compound; symmetry; case; functional; remark; result
BrRhTe; -; neutral Te_Br in a sheet, 36 atoms per supercell, pure elements as reference; r2SCAN; doubtful: it includes the strain energy of another functional's geometry; E_form 1.3 eV
Ni3AgCu4; Pmm2; neutral Ni vacancy (next to 6 Cu and 6 Ni), 32-atom cell; r2SCAN+rVV10; -; "electronic density of states near the Fermi level (within about 0.4 eV) 0.787 states/eV per atom; near-EF spin polarization -45.11 %; net spin magnetic moment per cell 4.083 Bohr magnetons; maximum site-projected spin moment 0.586 Bohr magnetons"
Mg14InBi; P4/mmm; neutral Bi-on-Mg antisite (site 3 of 5), 32-atom cell; PBEsol; -; electronic density of states near the Fermi level (within about 0.4 eV) 0.423 states/eV per atom
(010) Co2La3Ni4 surface; No. 12; 4.0 Å thick; r2SCAN; -; net magnetization 0.4 Bohr magnetons per atom